{"formula": "amorphous form of In2O3", "case": "O atom (bonded to 3 In; 3.59 Å from the defect) at an O vacancy holding one H (charge +1; as H on metal; the missing O was bonded to 4 In; nearest metals In at 2.2 Å, In at 2.3 Å, In at 2.3 Å, In at 2.6 Å and In at 3.9 Å)", "xc": "HSE06 on r2SCAN geometries", "remark": "such values missed their lab check; a learned potential made the glass", "quadrupole coupling C_Q of ¹⁷O [MHz]": 4.18}